Computed values

rock-salt zirconium nitride [Fm-3m], C-on-N substitution, C doping level: 6.25% | GGA-PBE | density of electronic states g(E) within roughly 0.4 eV on either side of the Fermi level 0.321 states/eV per atom
Nb-W-Ta compound Nb2W4Ta [Fmm2] | SCAN | density of electronic states g(E) within roughly 0.4 eV on either side of the Fermi level 0.583 states/eV per atom
Si3C2Ge [I-4m2], B-on-C substitution, sublattice concentration 1/10 | DFT-LDA | density of electronic states g(E) within roughly 0.4 eV on either side of the Fermi level 0.176 states/eV per atom
Mg-Ag-Zn compound Mg2AgZn [Fm-3m], Cd-on-Ag substitution, sublattice concentration 1/8 | GGA-PBE | density of electronic states g(E) within roughly 0.4 eV on either side of the Fermi level 0.307 states/eV per atom
HfTiC (hafnium titanium carbide) [Cmmm], Zr-on-Ti substitution, sublattice concentration 1/8 | r²SCAN | density of electronic states g(E) within roughly 0.4 eV on either side of the Fermi level 0.551 states/eV per atom
NbC (niobium monocarbide) [P-6m2] | GGA-PBEsol | density of electronic states g(E) within roughly 0.4 eV on either side of the Fermi level 0.746 states/eV per atom
Mo2SeTe3 [Pm] | MS2 | density of electronic states g(E) within roughly 0.4 eV on either side of the Fermi level 0.311 states/eV per atom
CoPtSi2 [Pmc21] | GGA-PBEsol | density of electronic states g(E) within roughly 0.4 eV on either side of the Fermi level 0.251 states/eV per atom
Sr2HfRuO6 [I4/m] | GGA-PBEsol (remark: doubtful: the average over energy may be far from the value at the Fermi level itself, and can even change the other way) | density of electronic states g(E) within roughly 0.4 eV on either side of the Fermi level 0.299 states/eV per atom | spin polarization ratio near the Fermi energy -60.66 %
HfTi3N4 (hafnium titanium nitride) [Cmmm], +1% biaxial strain in the (001) plane ({110} of the parent cubic lattice) | GGA-PBE | density of electronic states g(E) within roughly 0.4 eV on either side of the Fermi level 0.418 states/eV per atom
MgTi2O4 [I41/amd], neutral Mg vacancy, 28-atom cell | r²SCAN | density of electronic states g(E) within roughly 0.4 eV on either side of the Fermi level 0.491 states/eV per atom
Ge3C [P-4m2] | GGA-PBE | density of electronic states g(E) within roughly 0.4 eV on either side of the Fermi level 0.102 states/eV per atom